Calculated properties

BiIn2Se [Fddd]
functional: AM05
density of states within about 0.4 eV of the Fermi level: 0.334 states/eV per atom

Zr2CuGe4 [Cmcm]
functional: HSEsol
density of states within about 0.4 eV of the Fermi level: 0.229 states/eV per atom

Mg4Au2Ag3 [P-3m1], neutral Ag vacancy (14-fold site), 36-atom cell
functional: DFT (r2SCAN)
density of states within about 0.4 eV of the Fermi level: 0.268 states/eV per atom

Sc4BBr3Cl2 [P-1], S substituting for Br (site 1 of 2), 1 in 9
functional: hybrid DFT (HSE06)
density of states within about 0.4 eV of the Fermi level: 0.285 states/eV per atom